DFT results

[r2SCAN meta-GGA] BeNaAs (space group P63/mmc), (11-20) facet, 9.6 Å film: valence band maximum below the vacuum level = 4.8 eV